Computed values

ordered In0.875Al0.125As0.625Sb0.375 (Pm), substitutional P on the Sb site (P_Sb) (site 1 of 3), 1 in 6 | HISS | calculated largest gap near EF 0.652 eV | calculated occupied-unoccupied gap 0.652 eV